Computed values

1. WMoTe2S2, 2D slab, +4.8% biaxial strain in its plane: PET-OMat-S (machine-learned potential) energy relative to the unstrained cell 51.86 meV/atom, mean in-plane stress, positive in tension 4.527 N/m